Computed values

At the r²SCAN+rVV10 level, Cs2PrSmS4 (P2/m) shows an energy offset between the first and second valence bands of 0.00 eV.
At the DFT-r2SCAN level, C3 Ga3 Nb2 Ti4 (C2/c, monoclinic) shows a worst-axis ρ0λ of 25.0 ×10⁻¹⁶ Ω m².
According to DFT-r2SCAN, Bi2 Li6 O7 (P2_1/c, monoclinic) has an average Bader volume of Li of 3.3 Å^3, an average Bader volume of Bi of 14.9 Å^3 and an average Bader volume of O of 17.4 Å^3.
At the DFT-r2SCAN level, InGa2 (Imma) shows an average Bader charge of In of 0.27 e and an average Bader charge of Ga of -0.13 e.
According to DFT-r2SCAN, Ba1 Be1 S4 U1 (P2_1/m, monoclinic) has a calculated energy band gap of 0.72 eV.
According to r²SCAN+rVV10, C14H12CdN4O5S2 (C2/c, monoclinic) has a second-order elastic constant C44 of 7.2 GPa, a second-order elastic constant C55 of 10.1 GPa, a second-order elastic constant C66 of 9.8 GPa, a second-order elastic constant C15 of -11.7 GPa, a second-order elastic constant C25 of -7.0 GPa and a second-order elastic constant C35 of -2.7 GPa.
According to DFT-r2SCAN, Ag5 F4 S1 (I4/m, tetragonal) has a calculated density of 7.08 g/cm³.
At the DFT-r2SCAN level, Co1 La1 Si2 (Cmcm, orthorhombic) shows an average Bader charge of La of 1.48 e, an average Bader charge of Co of -0.67 e and an average Bader charge of Si of -0.41 e.